First-principles data

| Crystal | Space group | Theory | Result |
|---|---|---|---|
| Li₃Co(BO₃)₂ | P1̄ | r²SCAN+U | EFG tensor eigenvalue V_zz for Co 15.2 ×10²¹ V/m²; EFG asymmetry (Co) 0.35; abs(C_Q) for Co 155 MHz; highest nuclear quadrupole resonance frequency of cobalt 32.8 MHz |
| Ra2OBrF | P3m1 | r²SCAN+rVV10 | EFG tensor eigenvalue V_zz for O -1.39 ×10²¹ V/m²; EFG asymmetry (O) 0.00; abs(C_Q) for O 0.863 MHz; highest nuclear quadrupole resonance frequency of oxygen 0.259 MHz; EFG tensor eigenvalue V_zz for Br 3.05 ×10²¹ V/m²; EFG asymmetry (Br) 0.00 |
| Y₂ZrRh₃ | P3̄m1 | r²SCAN | EFG tensor eigenvalue V_zz for Y -0.23 ×10²¹ V/m²; EFG asymmetry (Y) 0.00; EFG tensor eigenvalue V_zz for Zr 1.23 ×10²¹ V/m²; EFG asymmetry (Zr) 0.00; abs(C_Q) for Zr 5.22 MHz; highest nuclear quadrupole resonance frequency of zirconium 1.56 MHz |
| Dion–Jacobson CsBiNb₂O₇ | - | r²SCAN | EFG tensor eigenvalue V_zz for Cs -1.41 ×10²¹ V/m²; EFG asymmetry (Cs) 0.21; abs(C_Q) for Cs 0.117 MHz; highest nuclear quadrupole resonance frequency of cesium 0.025 MHz; EFG tensor eigenvalue V_zz for Bi 35.4 ×10²¹ V/m²; EFG asymmetry (Bi) 0.97 |
| MoO(AsF₆)F₃ | P2₁/c | r²SCAN+rVV10 | EFG tensor eigenvalue V_zz for Mo -12.6 ×10²¹ V/m²; EFG asymmetry (Mo) 0.69; abs(C_Q) for Mo 6.70 MHz; highest nuclear quadrupole resonance frequency of molybdenum 1.87 MHz; EFG tensor eigenvalue V_zz for As 15.5 ×10²¹ V/m²; EFG asymmetry (As) 0.02 |
| Ca₂AuGa₄Al₃ | P4̄m2 | r²SCAN | EFG tensor eigenvalue V_zz for Ca 0.81 ×10²¹ V/m²; EFG asymmetry (Ca) 0.11; abs(C_Q) for Ca 0.798 MHz; highest nuclear quadrupole resonance frequency of calcium 0.171 MHz |
| RbPbCo₂Br₈ | R3̄ | r²SCAN+U+rVV10 | EFG tensor eigenvalue V_zz for Co -1.25 ×10²¹ V/m²; EFG asymmetry (Co) 0.78; abs(C_Q) for Co 12.6 MHz; highest nuclear quadrupole resonance frequency of cobalt 2.54 MHz |
| UNi₄Sn | F4̄3m | r²SCAN | EFG tensor eigenvalue V_zz for Ni -5.83 ×10²¹ V/m²; EFG asymmetry (Ni) 0.02; abs(C_Q) for Ni 22.8 MHz; highest nuclear quadrupole resonance frequency of nickel 11.4 MHz; EFG tensor eigenvalue V_zz for Sn 1.28 ×10²¹ V/m²; EFG asymmetry (Sn) 0.00 |